DFT results

| Formula | Symmetry | Functional | Density ρ [g/cm^3] | Formation energy ΔEcp relative to the most competing phases [meV atom⁻¹] | Cohesion energy [eV atom⁻¹] |
|---|---|---|---|---|---|
| BaCuFS | P4/nmm, No. 129 | r2SCAN+rVV10 | 5.60 | -17 | 4.90 |